Calculated properties

formula; system; functional; peak restoring force on the Ga(OH) group [eV/Å]; vertical displacement of Ga(OH) at maximum force [Å]; angle between the Ga(OH) velocity and the surface normal at the moment of escape [deg]; in-plane centre-of-mass kinetic energy of the Ga(OH) group as it comes free [eV]; KE_rot + KE_vib of Ga(OH) as it clears the surface [eV]; kinetic energy Ek of the slab as the Ga(OH) comes free of the surface [eV]
OH,H-passivated GaN(10-10) (1 OH per outermost Ga, 1 H per outermost N); recoil ejection of Ga(OH) from the surface, 0.99 nm² cell, 0 K, one simulation of a 12.06 eV kick along the outward normal to the whole Ga(OH) unit, which is anchored by 3 Ga-N bonds and whose Ga sits 2.15 Å below the top atom; r2SCAN molecular dynamics; 5.68; 1.19; 42; 0.73; 0.02; 1.92